Calculated properties

Crystal & Space group & Functional & Remark & Result \\
\hline
Ho$_{5}$Sb$_{4}$Se & I4/m & r2SCAN+rVV10 & - & volume 27.7 A^3/atom \\
Mo$_{4}$UNa$_{4}$O$_{16}$ & I4$_{1}$/a & DFT (r2SCAN) & may include the filling of a band & voltage to remove the most loosely bound sodium atom 3.53 V; E$_{b}$ of the most loosely bound Na atom 3.53 eV \\